PBE gives Na5Ge4Cl (#111) a volume of 28 Å³/atom.

r2SCAN gives Cs2Ti(TeO3)3 (P63/m) a magnetic moment per atom of 0.0 μB/atom.

r2SCAN+U gives Mn7O6F2 (#8) a formation energy from the elements of -2.0 eV atom⁻¹.

r2SCAN+U predicts that CoLaKO4 (#129) has a formation energy from the elements of -2.1 eV atom⁻¹.

HSE06 gives HgPbCs2F6 (#225) a formation energy from the elements of -2.3 eV atom⁻¹.

r2SCAN predicts that Ca2AgF7 (#2) has a weight fraction released as F2 in the first step of 5.9 %.

r2SCAN+U gives FeMnLi2O4 (#10) a magnetic moment per atom of 0.0 μB/atom.

r2SCAN gives Mo4CoSiB2 (I4/mcm) a formation energy from the elements of -0.4 eV atom⁻¹.

PBEsol gives IrSmBa (#57) a formation energy from the elements of -0.4 eV atom⁻¹.

r2SCAN predicts that Rb2DyCuSe3 (R-3m) has a ρ of 5.25 g cm⁻³ and a decomposition energy (negative if stable) of 20 meV atom⁻¹.

r2SCAN+D4 predicts that Lu(OH)3·H2O (#1) has a ρ of 4.84 g cm⁻³ and a decomposition energy (negative if stable) of 59 meV atom⁻¹.

PBE predicts that Cs2HgI4 (P21/m) has a computed E_gap of 2.1 eV.

HSE06 gives WLaBaLiO6 (#82) a computed Eg^dir of 4.73 eV and a ρ of 7.23 g cm⁻³.

r2SCAN+U gives Mn3O6H (#31) a current spin polarization along the optimal direction of 0.0 %, a maximum altermagnetic spin splitting of 0.00 eV, an average AM spin splitting of 0.000 eV and an altermagnetic (AM) stabilisation energy ΔE = min(E_non-AM) − min(EAM) of -83.5 meV per magnetic atom.

r2SCAN predicts that PaCeBa2O6 (#12) has a computed E_gap of 0.3 eV.

HSE06 gives Cs2NaLaI6 (Fm-3m) a computed E_gap of 4.2 eV.

r2SCAN predicts that In7Pt3 (#229) has a computed E_gap of 0.0 eV.

r2SCAN gives NaCoTiO4 (P21/m) a G of 48 GPa and a Young's modulus E of 122 GPa.

r2SCAN predicts that Ni9YSi4 (#140) has a volume of 12 Å³/atom.

r2SCAN+U predicts that Co3CsO6 (#5) has a magnetic moment per atom of 0.0 μB/atom.

r2SCAN predicts that Re2GdSi2 (#139) has a G of 42 GPa and a Young's modulus E of 117 GPa.

r2SCAN gives Cu11Pt6Y2 (#166) a formation energy from the elements of -0.4 eV atom⁻¹.

r2SCAN gives lutetium oxide iodide (#129) a formation energy from the elements of -2.9 eV atom⁻¹.

r2SCAN predicts that IrScCa2O6 (#12) has a formation energy from the elements of -2.6 eV atom⁻¹.

PBEsol predicts that ordered Mg0.5Cd0.5Ni2 (#216) has a magnetic moment per atom of 0.0 μB/atom.

r2SCAN gives Cs2GeBr2Cl2 (#139) a volume of 37 Å³/atom.

HSE06 gives AgAc3GeS7 (#173) a volume of 25 Å³/atom.

the RPA on formation and cohesion (on PBEsol's orbitals) gives LiGaH4 (Cmcm) a compound formation energy from RPA total energies of -0.11 eV atom⁻¹ and an E_coh (RPA) of 2.36 eV atom⁻¹.

HSE06 predicts that HfZnO3 (#148) has a formation energy from the elements of -2.7 eV atom⁻¹.

r2SCANh predicts that otavite (CdCO3) (R-3c) has a magnetic moment per atom of 0.0 μB/atom.

r2SCAN gives EuCr2Si2 (I4/mmm) a computed E_gap of 0.0 eV.

a fit to the RPA's screening (on r2SCAN's bands) gives Sn3Cs4Br12 (#166) a screening wave vector of 1.04 Å⁻¹.